DFT results

PBEsol gives BiScO$_3$ with the perovskite structure (stress-free, space group R3c, pseudocubic axes a ≤ b ≤ c) (remark: the same calculation in r2SCAN+rVV10 missed its lab check; the cell is polar, so this may be a frozen ferroelectric's response) a soft-mode share of the ionic permittivity along a of 0.26 and a soft-mode share of the ionic permittivity along b of 0.26.

LDA gives the RP-type layered perovskite Sr$_3$Ti$_2$O$_7$ ((001) film at 0% biaxial strain, space group I4/mmm, the ideal Ruddlesden-Popper cell's axes a ≤ b) (remark: the same calculation in r2SCAN+rVV10 missed its lab check; r2SCAN+rVV10 missed a lab check of how strain shifts anatase's soft mode) a soft-mode share of the ionic permittivity along a of 0.23 and a soft-mode share of the ionic permittivity along b of 0.23.

LDA gives perovskite SrTiO3 with 1 Al for Ti and 1 interstitial H in 8 formula units (lowest arrangement found, stress-free, space group P1, pseudocubic axes a ≤ b ≤ c) (remark: the same calculation in r2SCAN+rVV10 missed its lab check; the cell is polar, so this may be a frozen ferroelectric's response; omits the quantum motion that keeps real SrTiO3 non-polar) a soft-mode share of the ionic permittivity along a of 0.22.